- 4H-SiC(1-100) with an overlayer of SiO₂, Si atom (bonded to 3 C at 1.89 to 1.95 Å and 1 Si at 2.51 Å; 1.5 Å from the defect's centre; 1.1 Å into the 4H-SiC from the interface) at an O vacancy (charge 0; 0.3 Å into the amorphous SiO2 from the interface) in a stack: HSE06 ΔSCF (remark: atoms' shifts narrowly missed their lab check; one small model of the interface; the frozen core made Si's shifts 12% too large in test molecules) Si 2p BE shift vs. the same atom without the defect -0.57 eV
- amorphous ZrO2 on amorphous SiO2, Si atom (bonded to 3 O at 1.66 to 1.70 Å and 1 Zr at 2.88 Å; 1.4 Å from the defect's centre; 0.9 Å into the amorphous SiO2 from the interface) at an O vacancy (charge 0; 0.3 Å into the amorphous ZrO2 from the interface) in a stack: PBEsol ΔSCF on HSE06 geometries (remark: atoms' shifts narrowly missed their lab check; one small model of the interface; the frozen core made Si's shifts 12% too large in test molecules) Si 2p BE shift vs. the same atom without the defect -1.28 eV, Si 2p ΔBE, initial-state part (with defect minus without, same atom) -0.76 eV, core-hole screening contribution to the Si 2p shift with respect to the same atom in the absence of the defect -0.52 eV
- m-HfO₂(001)/a-SiO₂ heterostructure, Si atom (bonded to 4 O at 1.56 to 1.79 Å; 3.5 Å from the defect's centre; 2.9 Å into the amorphous SiO2 from the interface) at an O vacancy (charge +2; 3.4 Å into the amorphous SiO2 from the interface) in a stack: PBEsol ΔSCF on HSE06 geometries (remark: atoms' shifts narrowly missed their lab check; one small model of the interface; atoms move off their sites; the frozen core made Si's shifts 12% too large in test molecules) Si 2p BE shift vs. the same atom without the defect 0.99 eV, Si 2p ΔBE, initial-state part (with defect minus without, same atom) 1.10 eV, core-hole screening contribution to the Si 2p shift with respect to the same atom in the absence of the defect -0.11 eV
- SiO₂ with an underlying Si₃N₄ layer, Si atom (bonded to 1 O at 1.64 Å and 3 N at 1.75 to 1.78 Å; 3.6 Å from the defect's centre; 1.6 Å into the amorphous Si3N4 from the interface) at an N vacancy with added Cl (charge +2; 1.9 Å into the amorphous SiO2 from the interface) in a stack: HSE06 ΔSCF (remark: atoms' shifts narrowly missed their lab check; one small model of the interface; atoms move off their sites; the frozen core made Si's shifts 12% too large in test molecules) Si 2p core-level shift with respect to the mean binding energy in the interior of a-Si₃N₄ without the defect 2.02 eV
- HfO₂/SiO₂ on Si(001), model 2, Si atom (bonded to 1 F at 1.59 Å, 1 O at 1.63 Å and 2 Si at 2.32 to 2.33 Å; bonded to the added F; 0.6 Å into the Si from the Si/SiO2 interface at the channel's lower face) at a Si dangling bond (backed by two Si and one O) with added F (charge 0; at the Si/SiO2 interface at the channel's lower face) in a stack: r²SCAN ΔSCF on HSE06 geometries (remark: atoms' shifts narrowly missed their lab check; one small model of the interface; the frozen core made Si's shifts 12% too large in test molecules) Si 2p BE shift vs. the same atom without the defect 0.82 eV
- 4H-SiC, Cl incorporated on the C sublattice paired with Ga incorporated on the Si sublattice, 4H polytype, charge 0, on the Si site with 4 C at 1.89 to 1.90 Å and the C site with 4 Si at 1.88 to 1.90 Å, atom: Si with 3 C at 1.85 Å and 3 Si at 2.48 to 2.50 Å, 2.6 Å from the defect: PBEsol ΔSCF on r²SCAN geometries (remark: such values missed their lab check; the frozen core may make Si's shifts 10 to 20% too large) Si 2p core-level shift relative to the same site in the perfect crystal -0.95 eV, Si 2p BE shift referenced to the mean over Si sites in the pristine host -0.97 eV
- model structure 3 for the SiO₂-on-Si(001) system, Si atom (bonded to 1 H at 1.48 Å and 3 Si at 2.32 to 2.33 Å; bonded to the added H; 2.0 Å into the Si from the interface) at a Si vacancy with added 2 H (charge 0; 3.4 Å into the Si from the interface) in a stack: HSE06 ΔSCF (remark: atoms' shifts narrowly missed their lab check; one small model of the interface; the frozen core made Si's shifts 12% too large in test molecules) Si 2p core-level binding-energy shift ΔEB from the average peak position inside the pristine silicon -0.15 eV
- heteroepitaxial Si₀.₅Ge₀.₅ on Si(001) constrained to the substrate's in-plane lattice constant, Si atom (bonded to 3 Si at 2.33 to 2.35 Å and 1 Ge at 2.39 Å; 3.2 Å from the defect's centre; 6.3 Å into the Si0.5Ge0.5 from the interface) at interstitial H (charge +1; 8.3 Å into the Si0.5Ge0.5 from the interface) in a stack: HSE06 ΔSCF (remark: atoms' shifts narrowly missed their lab check; one small model of the interface; the frozen core made Si's shifts 12% too large in test molecules) EB(Si 2p) − ⟨EB⟩(Si 2p inside defect-free Si₀.₅Ge₀.₅) 0.33 eV